Ga2Al2B3N7 (#44); DFT (PBEsol); average electron effective mass 0.61 m_e
La2ZnPtO6 (R-3); r2SCAN meta-GGA; average electron effective mass 1.25 m_e
SiGeS4 (#82), (100) biaxial strain, ε_∥ = -3%, ε_⊥ = 0; DFT-LDA; average electron effective mass 0.85 m_e
Ta2CoIrSi2 (#115); DFT (PBEsol) (remark: doubtful); average electron effective mass 0.25 m_e
Be2AlGaSi2P6 (#1); HSE06 hybrid DFT (remark: doubtful); average electron effective mass 0.32 m_e
NaLaTi2O6 (#123), biaxial ε_∥ = +1%, (100) plane; DFT (PBEsol) (remark: doubtful); average electron effective mass 0.61 m_e
Sn3Ge3Cl16 (#1), +1.5% axial strain in the [100] direction; r2SCAN+rVV10; average electron effective mass 1.51 m_e
Ca2HFBr2 (#115); MVS; average electron effective mass 0.73 m_e